- amorphous SiO2 slab bearing 4.1 OH per square nanometer of surface, those unreacted O-H bonds that were held in place (3 per cell) around the step O-SiHCl2* + H2O → O-SiHCl(OH)* + HCl (earlier: SiHCl3 binds at O-H and loses Cl as HCl), 1.5 nm² cell: finite-field PBEsol (remark: not checked against measurements; one small patch, and a learned potential made the glass; each bond is taken as a local mode) total IR intensity of their stretching modes before the reaction step (electric field normal to the surface) 58 km/mol
- (0001) surface of β-Si3N4 bearing 6.0 NH2 and 6.0 NH per square nanometer, those unreacted N-H bonds that were held in place (21 per cell) around the step N-H* + Si(nPr)(OMe)3 → N-Si(nPr)(OMe)2* + MeOH, 1.5 nm² cell: finite-field PBEsol (remark: not checked against measurements; the product may have lower forms; each bond is taken as a local mode) post-reaction IR intensity summed over their stretching modes, with the field perpendicular to the surface 214 km/mol